DFT results

[HSE06-D3(BJ)//r2SCAN+rVV10] α-cristobalite SiO2(101) with a single-silanol density of 4.9 nm⁻², reaction Zr-O-H* + Zr(NMe2)4 → Zr-O-Zr(NMe2)3* + HNMe2 (next cycle's ligand exchange; following O-H* + ZrCl4 → O-ZrCl3* + HCl and then O-ZrCl3* + H2O → O-ZrCl2(OH)* + HCl and then O-ZrCl2(OH)* + H2O → O-ZrCl(OH)2* + HCl and then O-ZrCl(OH)2* + H2O → O-Zr(OH)3* + HCl; the grafted Zr is bonded to one O and one OH of the surface), cell area 1.63 nm² (remark: r2SCAN+rVV10 missed its lab check on barriers): activation barrier (from the adsorbed state) = 0.13 eV, transition-state energy (relative to the separated reactants) = -1.87 eV, reverse barrier (from the adsorbed products) = 1.00 eV, overall barrier (largest rise from any state to a later one, desorption included) = 1.34 eV
[RPBE//r2SCAN+rVV10] otherwise H-terminated Ge(001)-(2×1), reaction SnCl2(g) → SnCl2* (addition to dangling bonds; the Sn atom bridges the two sites) at the two atoms of one dimer (bare Ge and bare Ge), 2.56 nm² supercell (remark: r2SCAN+rVV10 missed its lab check on barriers; a barrierless path may exist; a lower path may exist): activation barrier (from the adsorbed state) = 0.75 eV, transition-state energy (relative to the separated reactants) = -0.17 eV, reverse barrier = 0.16 eV
[HSE06-D3(BJ)//r2SCAN+rVV10 with a ωB97M-V cluster correction] silicon (100) surface in the 2×1 reconstruction with one iodine atom at each end of every dimer, etch step (*Si)2(*SiI)SiI + MeOH(g) → (*Si)2(*SiI)Si(OCH3) + HI(g) (MeOH replacing I), cell area 1.18 nm² (remark: r2SCAN+rVV10 missed its lab check on barriers; includes the strain of a crowded layer): activation barrier (from the adsorbed state) = 1.67 eV, transition-state energy (relative to the separated reactants) = 1.44 eV, overall barrier (largest rise from any state to a later one, desorption included) = 1.67 eV
[r2SCAN+rVV10] GaN(10-10) with full NH2 coverage of the surface Ga sites and full H coverage of the surface N sites (one per site), reaction N-H* + Ga(NMe2)3 → N-Ga(NMe2)2* + HNMe2 (first ligand exchange), 0.99 nm² supercell (remark: this method missed its lab check on barriers): activation barrier (from the adsorbed state) = 0.77 eV, transition-state energy (relative to the separated reactants) = -0.60 eV, reverse barrier (from the adsorbed products) = 0.24 eV
[RPBE//r2SCAN+rVV10] bare (-111) surface of monoclinic ZrO2, etch step *OH + *OH → *O + H2O(g) (H2O forming from OH and a neighbouring OH; once the site has reacted with 2 HF), 1.33 nm² supercell (remark: not checked against measurements; the initial surface may have a lower form): activation barrier = 1.45 eV, reverse barrier (from the adsorbed products) = 0.54 eV
[HSE06-D3(BJ)//r2SCAN+rVV10 with a ωB97M-V cluster correction] (100) surface of Si0.5Ge0.5 in the 2×1 reconstruction with one H at each end of every dimer, etch step (*Ge)(*Si)GeF2 + HF(g) + H2O(g) → (*Ge)GeF3 + *SiH + H2O(g) (HF breaking the Ge-Si back bond, with H2O as the proton's relay; once the site has reacted with 1 HF), the Ge whose 2.39 Å bond is severed, initially bonded to F (1.75, 1.77 Å), Si (2.39 Å) and Ge (2.43 Å), simulation cell of 1.22 nm² (remark: r2SCAN+rVV10 missed its lab check on barriers; a lower path may exist; one random arrangement of the alloy): activation barrier (from the adsorbed state) = 2.23 eV, transition-state energy (relative to the separated reactants) = 1.31 eV, reverse barrier (from the adsorbed products) = 1.79 eV
[r2SCAN+rVV10] hydroxylated monoclinic HfO2(001) with 7.6×10¹⁴ cm⁻² bridging OH groups, reaction O-H* + AlCl3 → O-AlCl2* + HCl (first ligand exchange), 1.06 nm² supercell (remark: this method missed its lab check on barriers): activation barrier (from the adsorbed state) = 0.95 eV, transition-state energy (relative to the separated reactants) = -1.98 eV, reverse barrier (from an intermediate) = 0.72 eV
[HSE06-D3(BJ)//r2SCAN+rVV10] 4H-SiC(0001) with a monolayer of H (one on each outermost Si atom), etch step (*C)3Si• + NF3(g) → (*C)3SiF + NF2(g) (the dangling bond taking F from NF3), cell area 0.98 nm² (remark: this method missed its lab check on barriers; on the hexagonally stacked one of this polytype's two terraces; semilocal DFT tends to lower or remove radicals' barriers): activation barrier (from the adsorbed state) = 0.21 eV, transition-state energy (relative to the separated reactants) = 0.08 eV, reverse barrier (from an intermediate) = 4.27 eV, overall barrier (largest rise from any state to a later one, desorption included) = 0.21 eV
[rev-vdW-DF2//r2SCAN+rVV10] (01-12) facet of InF3, ligand transfer F* + SOCl2 → Cl* + SOFCl, which hands Cl to a top In atom (originally bonded to 6 F), 1.17 nm² supercell (remark: r2SCAN+rVV10 missed its lab check on barriers; the barrier may be largely the molecule's release from another site): activation barrier (from the adsorbed state) = 0.37 eV, transition-state energy (relative to the separated reactants) = -0.12 eV, reverse barrier (from the adsorbed products) = 0.36 eV, overall barrier (largest rise from any state to a later one, desorption included) = 0.37 eV
[ωB97M-V//r2SCAN+rVV10] sixfold-coordinated site on ScF3(100), ligand transfer F* + AlCl(CH3)2 → Cl* + AlF(CH3)2, which hands Cl to a top Sc atom (originally bonded to 6 F), 1.62 nm² supercell (remark: r2SCAN+rVV10 missed its lab check on barriers; a higher saddle may lie on the way; a lower path may exist): activation barrier (from the adsorbed state) = 0.44 eV, transition-state energy (relative to the separated reactants) = -1.89 eV, reverse barrier (from the adsorbed products) = 0.88 eV, overall barrier (largest rise from any state to a later one, desorption included) = 2.54 eV
[rev-vdW-DF2//r2SCAN+rVV10] amorphous Si3N4 with 4.3 F and 4.3 NH per nm², etch step (*N)SiF3 + CHF3(g) → *N(CHF2) + SiF4(g) (CHF3 breaking the last Si-N back bond; once the site has reacted with 2 HF), at the Si that starts bonded to F at 1.57, F at 1.58, F at 1.58 and N at 1.67 Å, whose 1.67 Å bond breaks, 1.16 nm² cell (remark: r2SCAN+rVV10 missed its lab check on barriers; its edge-sharing tetrahedra may be unusually reactive; one patch of a glass that a learned potential made; one site of one small amorphous model; the surface is metastable, as it has a lower form): activation barrier (from the adsorbed state) = 2.67 eV, transition-state energy (relative to the separated reactants) = 2.30 eV, reverse barrier (from the adsorbed products) = 3.20 eV, overall barrier (largest rise from any state to a later one, desorption included) = 2.67 eV
[r2SCAN+rVV10] H-terminated AlN(0001) apart from the reaction site, reaction OH* + H* → O* + H2(g) (elimination from an adsorbed fragment; the group's H leaves with the other site's H, and its O atom bonds to that site) at two neighbouring top atoms (Al-OH and Al-H), fractional H surface coverage 0.75, slab supercell with 1.00 nm² surface area per side (remark: not checked against measurements; the surface rearranged as it relaxed): activation barrier (from the start of the path) = 0.73 eV, reverse barrier (from the adsorbed products) = 0.39 eV
[r2SCAN+rVV10] Hf2Si2O5N2 in non-crystalline form, reaction Hf-O + H2 → Hf-H + H-O of one molecule with one Hf-O bond, at one representative 2.11 Å Hf–O bond, attacked Hf coordinated by 4 O and 2 N, leaving O by 1 Si and 2 Hf at 97° and 100° to that bond (remark: barely checked against measurements; a learned potential made the glass; other bonds change too; probably about 0.2 eV too low, to judge by coupled cluster on molecules; the search is unsure in glasses with a metal; includes the molecule's move from another atom, where it may react more easily): activation barrier (from the molecule's lowest state beside the bond) = 2.22 eV
[r2SCAN+rVV10] TiN(111), with a full layer of NH in the places of the next N, reaction N-H* + Ti(OiPr)4 → N-Ti(OiPr)3* + iPrOH (first ligand exchange), 0.93 nm² cell (remark: this method missed its lab check on barriers; a higher saddle may lie on the way; crowded by its periodic images): activation barrier (from the adsorbed state) = 0.76 eV, transition-state energy (relative to the separated reactants) = -0.50 eV, reverse barrier (from the adsorbed products) = 0.01 eV
[HSE06-D3(BJ)//r2SCAN+rVV10] clean InN(10-10), reaction GeH4(g) → GeH3* + H* (dissociative adsorption; GeH3 goes to the In atom and H to the N atom) at two bonded surface atoms (bare In and bare N), 1.61 nm² cell (remark: r2SCAN+rVV10 missed its lab check on barriers; the saddle may be that of another motion): activation barrier (from an intermediate) = 1.35 eV, transition-state energy (relative to the separated reactants) = -0.37 eV, reverse barrier = 2.42 eV
[r2SCAN+rVV10] monolayer MoS2 with one in 16 top-layer S atoms missing, etch step PF3(g) → F (on 2 Mo) + PF2 (near the surface, with no covalent bond to it) (PF3 breaking its P-F bond), cell area 1.40 nm² (remark: not checked against measurements): activation barrier (from the adsorbed state) = 1.46 eV, transition-state energy (relative to the separated reactants) = 1.21 eV, reverse barrier = 0.30 eV, overall barrier (largest rise from any state to a later one) = 1.46 eV